Compound  System  Functional  Work function [eV]
Zr₃CN  (0001) surface slab, film thickness ~10 Å  PBEsol  4.63